First-principles data

| Compound | Space group | System | Theory | Result |
|---|---|---|---|---|
| orthorhombic GaIn7P4As4 | Pmm2 | +0.8% biaxial strain in the (001) plane | PBE | atomic volume 27 Å³/atom |
| monoclinic CrMoSi2 | P2_1 | - | PBEsol | formation energy from the elements -0.4 eV per atom |